DFT results

CrHfCN in Cm, neutral N vacancy, relative to the pure elements, supercell of 32 atoms by mBEEF (remark: doubtful: it includes the strain energy of another functional's geometry) → E_f 2.7 eV
Ru7IrSi8 in Fmmm, neutral Si vacancy (next to 2 Ir and 6 Ru), relative to the pure elements, supercell of 32 atoms by DFT (r2SCAN) → E_f -0.5 eV
CaHf3N4 in P63/mmc, neutral Hf self-interstitial, relative to the pure elements, supercell of 48 atoms by DFT (r2SCAN) → E_f 7.7 eV
ordered Ga0.25Al0.75P0.75Sb0.25 in P3m1, neutral Al vacancy (next to 4 P), relative to the pure elements, supercell of 32 atoms by PET-OMat-S (machine-learned potential) → E_f 4.0 eV